DFT results

Crystal; Space group; Case; Theory; Result
Ti2Cu3Ag3; Pmm2, No. 25; superlattice period 1 + 1; r2SCAN meta-GGA; "theoretical density 8.507 g/cm³; mean NN distance 2.679 Å; a 4.479 Å; unit cell dimension b 5.703 Å; c 4.661 Å; average distance from Cu to its 12 nearest neighbors 2.754 Å"
SrY2Se2S2; P2/m; 1 + 1 superlattice; HSE06 hybrid DFT; "theoretical density 4.009 g/cm³; mean NN distance 2.792 Å; a 6.879 Å; unit cell dimension b 4.122 Å; c 7.349 Å; cell angle beta (conventional cell) 104.3 deg"
GeScBiS2Te2; Imm2, No. 44; superlattice period 3 + 3; r2SCAN meta-GGA; "theoretical density 5.462 g/cm³; mean NN distance 2.612 Å; a 5.607 Å; unit cell dimension b 5.991 Å; c 35.08 Å; average distance from Sc to its 6 nearest neighbors 2.844 Å"
SrIrO3; Cmcm, No. 63; -; r2SCAN meta-GGA; "theoretical density 8.852 g/cm³; mean NN distance 2.112 Å; a 3.233 Å; unit cell dimension b 10.16 Å; c 7.489 Å; average distance from Sr to its 8 nearest neighbors 2.560 Å"
ordered Sr0.5Ca0.5MoO4; P-1, No. 2; superlattice period 2 + 2; r2SCAN meta-GGA; "theoretical density 4.476 g/cm³; mean NN distance 1.898 Å; a 6.939 Å; unit cell dimension b 6.961 Å; c 7.547 Å; average distance from Sr to its 8 nearest neighbors 2.563 Å"
PdPtB; Pmn2_1, No. 31; superlattice period 1 + 1; r2SCAN meta-GGA; "theoretical density 13.36 g/cm³; mean NN distance 2.120 Å; a 3.217 Å; unit cell dimension b 4.452 Å; c 5.423 Å; average distance from Pd to its 3 nearest neighbors 2.184 Å"
Ti2Zn3Rh3; R-3m; 1 + 1 superlattice; r2SCAN meta-GGA; "theoretical density 8.808 g/cm³; mean NN distance 2.668 Å; a 5.529 Å; c 12.83 Å; average distance from Rh to its 12 nearest neighbors 2.716 Å; average distance from Zn to its 12 nearest neighbors 2.716 Å"
Nb2PB; P63/mmc; -; DFT (PBEsol); "theoretical density 6.838 g/cm³; mean NN distance 2.341 Å; a 3.310 Å; c 11.65 Å; average distance from B to its 6 nearest neighbors 2.273 Å"
HfRh2AsP; P-3m1, No. 164; superlattice period 2 + 2; r2SCAN meta-GGA; "theoretical density 9.976 g/cm³; mean NN distance 2.423 Å; a 3.934 Å; c 12.18 Å; average distance from P to its 7 nearest neighbors 2.500 Å; average distance from As to its 7 nearest neighbors 2.556 Å"
Ta5V5Cu2; Pmmm, No. 47; superlattice period 1 + 1; r2SCAN meta-GGA; "theoretical density 11.74 g/cm³; mean NN distance 2.668 Å; a 4.422 Å; unit cell dimension b 4.527 Å; c 9.093 Å; average distance from V to its 14 nearest neighbors 2.886 Å"
HfZrCuAgSn4; Pmm2, No. 25; superlattice period 1 + 1; r2SCAN meta-GGA; "theoretical density 9.193 g/cm³; mean NN distance 2.859 Å; a 4.153 Å; unit cell dimension b 4.162 Å; c 9.572 Å; average distance from Cu to its 12 nearest neighbors 2.973 Å"
BaSiGe; P2/m; 1 + 1 superlattice; r2SCAN meta-GGA; "theoretical density 4.925 g/cm³; mean NN distance 2.756 Å; a 5.395 Å; unit cell dimension b 4.139 Å; c 7.188 Å; cell angle beta (conventional cell) 90.01 deg"
ZrSnSe2S2; P-4; 2 + 2 superlattice; DFT (PBEsol); "theoretical density 4.091 g/cm³; mean NN distance 2.466 Å; a 5.733 Å; c 10.67 Å; average distance from Se to its 2 nearest neighbors 2.545 Å; average distance from S to its 2 nearest neighbors 2.411 Å"
CsKTlGaPb2; Pmm2, No. 25; superlattice period 1 + 1; r2SCAN meta-GGA; "theoretical density 6.293 g/cm³; mean NN distance 3.277 Å; a 4.932 Å; unit cell dimension b 4.984 Å; c 9.238 Å; average distance from Ga to its 4 nearest neighbors 3.077 Å"
FePtNi; P-6m2, No. 187; -; DFT (PBEsol); "theoretical density 13.75 g/cm³; mean NN distance 2.435 Å; a 4.074 Å; c 2.602 Å; average distance from Fe to its 11 nearest neighbors 2.581 Å"
YScC3N6; Cm, No. 8; superlattice period 1 + 1; r2SCAN meta-GGA; "theoretical density 3.229 g/cm³; mean NN distance 1.412 Å; a 13.93 Å; unit cell dimension b 3.660 Å; c 5.146 Å; cell angle beta (conventional cell) 95.62 deg"
Pu2Ir3Rh3B4; P6/mmm, No. 191; superlattice period 2 + 2; DFT (PBEsol); "theoretical density 15.05 g/cm³; mean NN distance 2.283 Å; a 5.586 Å; c 11.56 Å; average distance from Rh to its 4 nearest neighbors 2.158 Å; average distance from Ir to its 4 nearest neighbors 2.173 Å"
Zr2Ti2Ag; Cmmm, No. 65; superlattice period 1 + 1; r2SCAN meta-GGA; "theoretical density 6.550 g/cm³; mean NN distance 2.983 Å; a 4.334 Å; unit cell dimension b 21.15 Å; c 4.272 Å; average distance from Zr to its 12 nearest neighbors 3.031 Å"
ZrTiGaC; Pm; 2 + 2 superlattice; r2SCAN meta-GGA; "theoretical density 5.978 g/cm³; mean NN distance 2.347 Å; a 7.859 Å; unit cell dimension b 3.191 Å; c 10.14 Å; cell angle beta (conventional cell) 105.2 deg"
AlGaTeSSe; Cc, No. 9; superlattice period 1 + 1; HSE06 hybrid DFT; "theoretical density 3.842 g/cm³; mean NN distance 2.375 Å; a 10.37 Å; unit cell dimension b 9.885 Å; c 7.239 Å; cell angle beta (conventional cell) 128.6 deg"
Y3PtZn2; P4/mmm, No. 123; -; r2SCAN meta-GGA; "theoretical density 7.438 g/cm³; mean NN distance 3.033 Å; a 3.540 Å; c 10.55 Å; average distance from Pt to its 8 nearest neighbors 3.016 Å"
KTiO3; C2/m, No. 12; -; HSE06 hybrid DFT; "theoretical density 3.643 g/cm³; mean NN distance 1.907 Å; a 10.13 Å; unit cell dimension b 4.052 Å; c 6.796 Å; cell angle beta (conventional cell) 118.1 deg"
CaCe3Se2S2; Cmmm, No. 65; superlattice period 1 + 1; DFT (PBEsol); "theoretical density 5.964 g/cm³; mean NN distance 2.850 Å; a 8.173 Å; unit cell dimension b 11.45 Å; c 4.059 Å; average distance from Se to its 6 nearest neighbors 2.875 Å"
TaNbCo; P4/nbm, No. 125; superlattice period 2 + 2; r2SCAN meta-GGA; "theoretical density 12.00 g/cm³; mean NN distance 2.561 Å; a 6.077 Å; c 9.977 Å; average distance from Ta to its 15 nearest neighbors 2.970 Å; average distance from Nb to its 15 nearest neighbors 2.977 Å"
BaSrFe2Co2P4; C222; 2 + 2 superlattice; r2SCAN meta-GGA; "theoretical density 5.642 g/cm³; mean NN distance 2.394 Å; a 5.277 Å; unit cell dimension b 12.23 Å; c 10.55 Å; average distance from Ba to its 20 nearest neighbors 3.492 Å"
Cr2Co2AlGa; Amm2; 1 + 1 superlattice; DFT (PBEsol); "theoretical density 7.678 g/cm³; mean NN distance 2.421 Å; a 3.700 Å; unit cell dimension b 3.702 Å; c 10.06 Å; average distance from Al to its 12 nearest neighbors 2.576 Å"
InGa2P2Sb; Imm2; -; r2SCAN meta-GGA; "theoretical density 4.940 g/cm³; mean NN distance 2.444 Å; a 4.079 Å; unit cell dimension b 12.41 Å; c 5.817 Å; average distance from P to its 4 nearest neighbors 2.443 Å"
Ti4Sn2CP; P-6m2, No. 187; superlattice period 2 + 2; r2SCAN meta-GGA; "theoretical density 5.986 g/cm³; mean NN distance 2.442 Å; a 3.280 Å; c 28.09 Å; average distance from P to its 6 nearest neighbors 2.376 Å; average distance from C to its 6 nearest neighbors 2.182 Å"
ordered CsAuTe0.5Se0.5; C2/m, No. 12; superlattice period 2 + 2; HSE06 hybrid DFT; "theoretical density 5.756 g/cm³; mean NN distance 2.890 Å; a 8.845 Å; unit cell dimension b 7.552 Å; c 14.96 Å; cell angle beta (conventional cell) 90.18 deg"
NaCdInS3; Cm, No. 8; -; HSE06 hybrid DFT; "theoretical density 3.615 g/cm³; mean NN distance 2.501 Å; a 14.05 Å; unit cell dimension b 4.099 Å; c 6.143 Å; cell angle beta (conventional cell) 115.9 deg"
ordered Hf0.25Zr0.25Ti0.5Ge2; Pmm2, No. 25; superlattice period 2 + 2; r2SCAN meta-GGA; "theoretical density 7.689 g/cm³; mean NN distance 2.638 Å; a 3.718 Å; unit cell dimension b 3.728 Å; c 29.50 Å; average distance from Hf to its 10 nearest neighbors 2.864 Å"
ZnSnTe2; R-3m, No. 166; superlattice period 2 + 2; r2SCAN meta-GGA; "theoretical density 6.611 g/cm³; mean NN distance 2.997 Å; a 4.260 Å; c 42.12 Å; average distance from Sn to its 6 nearest neighbors 3.128 Å; average distance from Zn to its 6 nearest neighbors 2.922 Å"